Calculated properties

At the r²SCAN+rVV10 level, SrBiO2Cl in Cmcm (remark: or more) shows a largest principal effective mass of holes of 50 m₀.

At the RPBE level, the NiGeSb(001) surface in P21/c (non-spin-polarized) shows a surface energy of 0.68 J m⁻².